Calculated properties

At the r2SCAN level, NbPd2 (Cmcm) (on the lattice of NbNi2) shows a λe-ph of 0.452 and an average distance an electron travels between collisions at 300 K of 5.857 nm.
According to r2SCAN, ScPdCu (Cmcm, orthorhombic) has a λe-ph of 0.334 and an average distance an electron travels between collisions at 300 K of 7.439 nm.
According to r2SCAN, TiRu2In (Fm-3m, cubic) has a λe-ph of 0.564 and an average distance an electron travels between collisions at 300 K of 3.416 nm.
According to r2SCAN, IrRhAl2 (Fm-3m) has a λe-ph of 0.178 and an average distance an electron travels between collisions at 300 K of 61.28 nm.